DFT results

Task: estimate the DFT (PBE) result for KCo2In9 (space group P6/mmm) (remark: without LO-TO splitting).
Answer: highest zone-center phonon 239 cm-1

Q: What does DFT (PBEsol) give for SnSi11 (space group C222)?
A: The volume is 16.0 Å³/atom.

Q: What does DFT-LDA give for ZrWO5 (space group I4mm)?
A: The formation energy is -2.86 eV/atom.

Task: estimate the r2SCAN meta-GGA result for In2Al2S5O (space group C2) (+2% uniaxial strain along [100]).
Answer: hole mass (harmonic mean over directions) 0.635 m_e, energy relative to the unstrained cell 2.180 meV/atom and uniaxial stress, positive in tension 1.906 GPa